[HSE06] DyCuOSe (P4/nmm), electrons: highest power factor normalised by the relaxation time at 300 K = 2.1 ×10¹⁰ W/(m K² s), highest power factor normalised by the relaxation time at 600 K = 9.4 ×10¹⁰ W/(m K² s), highest power factor normalised by the relaxation time at 900 K = 31 ×10¹⁰ W/(m K² s)
[r2SCAN] CuGa5S8 (P-42m), at 300 K: a-axis phonon thermal conductivity κph = 11 W/(m K), b-axis lattice thermal conductivity = 11 W/(m K), lattice thermal conductivity along the c axis = 7.5 W/(m K)
[r2SCAN] beta-MoGe2 (I4/mmm) (remark: without LO-TO splitting): maximum zone-center phonon frequency (no LO-TO splitting) = 266 cm^-1
[HSE06] YBiV2O8 (I-4m2): electronic dielectric constant = 4.41, n = 2.10, optical birefringence = 0.240, reflectance in the transparent region below the gap = 0.126, αe = 21.1 Å³ per formula unit